DFT-HSE06 run on Pb4SeTe3 in Pm, Sn atom occupying a Pb lattice site (site 3 of 4), site fraction 1/16 finished: energy of substitution = 0.42 eV
DFT-HSE06 run on Al4PAsSb2 in Cm finished: volume = 25.2 Å3/atom
BLYP run on MgNi2Al in Fm-3m, (110) surface, 10.3 Å film finished: work function = 3.88 eV
SOGGA run on Ag2MnGeTe4 in I-42m, neutral Mn interstitial, supercell of 32 atoms finished: average DOS within approximately ±0.4 eV of the Fermi level = 0.334 states/eV per atom, near-E_F spin polarization = 19.74 %, net spin magnetic moment per cell = 21.39 μ_B, max. atomic spin moment m_s = 4.015 μ_B
mBEEF run on Mg4CuZn in I422, (100) surface, 9.8 Å film finished: work function = 3.67 eV
mBEEF run on Rb2NaRhCl6 in P-3m1, (10-10) facet, 18.0 Å thick film finished: ionization potential (IP) = 5.94 eV
DFT-PBEsol run on LaBiO3 in P21/c, (010) facet, 6.3 Å thick film finished: ionization potential (IP) = 4.94 eV
GAM run on Mg6SSe5 in C2/m, (010) surface, 5.7 Å film finished: ionization potential (IP) = 4.52 eV
DFT-PBEsol run on Co3CuAl2 in P4mm, (110) surface, 5.9 Å film finished: net magnetization = 0.58 μB/atom
HISS run on CoPt5 in P-62m, (10-10) surface, 4.1 Å film finished: theoretical E_g = 0.00 eV
DFT-r2SCAN run on beta-moly disilicide, Cd atom occupying a Mo lattice site, site fraction 1/9 finished: theoretical electronic gap between occupied and empty levels = 0.000 eV
DFT-HSE06 run on Sn3Ge3Se4Te2 in Cm, I substituting for Te (next to 4 Ge and 2 Sn), 1 in 6 (remark: doubtful: it includes the strain energy of another functional's geometry) finished: energy of substitution = 0.80 eV
DFT-HSE06 run on Ti4AlSb, thin film exposing the (110) face, roughly 10 angstroms thick, using the ordered phase's crystallographic axes, outermost titanium atoms replaced by tantalum finished: average DOS within approximately ±0.2 eV of the Fermi level = 0.757 states/eV per atom
DFT-HSE06 run on Ag2CdSiSTe3 in P1 finished: lattice parameter along the a axis = 7.499 Å, lattice parameter b = 7.522 Å, c lattice constant = 8.709 Å, ρ = 5.482 g/cm³, average distance from each atom to its closest neighbor = 2.465 Å, avg. NN distance (S) = 2.142 Å
r2SCAN+SOC run on tantalum disilicide (TaSi2) in P3212, Be atom occupying a Si lattice site, site fraction 1/18 finished: average DOS within approximately ±0.4 eV of the Fermi level = 0.259 states/eV per atom
MS0 run on La2AuSb4 in P-4m2 finished: average DOS within approximately ±0.4 eV of the Fermi level = 0.424 states/eV per atom
SG4 run on Zr4Ag3AuZn8 in Imm2 (remark: doubtful: it includes the strain energy of another functional's geometry) finished: formation enthalpy = -0.25 eV/atom
DFT-r2SCAN run on YMnAu4 in P4/mmm finished: lattice parameter along the a axis = 3.579 Å, c lattice constant = 8.873 Å, ρ = 13.62 g/cm³, average distance from each atom to its closest neighbor = 2.826 Å, shortest interatomic distance d_min = 2.740 Å
PBEsol+DMFT run on NbFeIrAl in F-43m, neutral Nb monovacancy, supercell of 32 atoms finished: long-time d-shell moment in the paramagnet (maximum over sites) = 0.756 μ_B, largest instantaneous d-shell magnetic moment = 1.827 μ_B
DFT-HSE06 run on β-UCdO4, (010) facet, 10.6 Å thick film finished: CBM depth below vacuum = 3.92 eV
PET-MAD-S 1.6 (machine-learned potential) run on strontium hexafluorogermanate (SrGeF6) in Fm-3m finished: formation enthalpy = -3.32 eV/atom
PBEsol+DMFT run on GdCo2B2 in I4/mmm, (101) facet, 9.9 Å thick film finished: long-time d-shell moment in the paramagnet (maximum over sites) = 0.110 μ_B, largest instantaneous d-shell magnetic moment = 1.417 μ_B, quasiparticle mass enhancement 1/Z = 1.161
PET-OMAD-S (machine-learned potential) run on diindium selenide (In2Se) in P63/mmc, neutral Se monovacancy, 24-atom cell, In-rich growth conditions finished: E_form = 0.82 eV
DFT-PBEsol run on V4InC2As in P-6m2 finished: formation enthalpy = -0.54 eV/atom